Calculated properties

trigonal GaGeO3 (P-31m, #162) was studied in HSE06, of the electrons alone, at long wavelengths, where its refractive index anisotropy (Δn) equals 0.068 and its optical refractive index equals 1.879.
Within HSE, rhombohedral RhBO3 (R-3c, #167) is found to have a calculated direct gap Eg^dir of 3.27 eV.
Within r²SCAN, tetragonal CuGaI4 (I-4, #82) is found to have a B0 of 9 GPa.
Within r²SCAN+U, triclinic SrV2(PO4)2F2 (P1, #1) is found to have a calculated density of 3.77 g cm⁻³ and a ΔE vs. competing phases of 33 meV/atom.
Within r²SCAN, cubic CrAl7 (Fm-3m, #225) is found to have an intermediate principal plasma energy normalized to the largest of 1, a solar absorptivity of a planar surface of 24 %, a daylight transmittance at a film thickness of 10 nm of 10 %, a plasmonic quality factor −ε1/ε2 at 633 nm of 0.55, a reflectance at 633 nm of 75 % and a variation of reflectance R with polarisation at 633 nm of 0 points.
The (010) surface of ScSe5 (Cmcm) was studied in r²SCAN+D4, where its surface energy σ equals 0.13 J m-2.
The (0 0 1) face of monoclinic Cu2HgSiTe3S (Cm, #8) was studied in r²SCAN+rVV10, where its surface energy σ equals 0.44 J m-2.
Within r²SCAN, the (0001) face of trigonal VFe4Co (P3m1, #156) is found to have a surface energy σ of 2.61 J m-2.